compound; system; method; remark; core-level C 1s binding energy (from the vacuum level of the adsorbate-free surface, calibrated to one measured line) [eV]
silanol-terminated SiO2 (α-cristobalite, (101) face) with 4.9 single ≡Si–OH sites per nm²; "C atom (in C4H14HfN3; bonded to 3 H and N; one of 4 alike) of the adsorbed product of the step O-Hf(C5H5)(NMe2)2* + NH3 → O-Hf(NH2)(NMe2)2* + CpH (earlier: HfCp(NMe2)3 binds at O-H and loses NMe2 as HNMe2), coverage 0.61 per nm²"; HSE06 ΔSCF on r²SCAN+rVV10 geometries; "its lab check passed, but had no case like this; the product may have lower forms"; 290.87